Calculated properties

Q: What does r2SCAN+rVV10 give for SiHMe3 adsorbed on Si(100)-(2×1), with one Cl on each dimer atom (coverage 0.85 per nm², intact)?
A: The shortest non-bonded adsorbate H to surface Cl distance is 2.94 Å.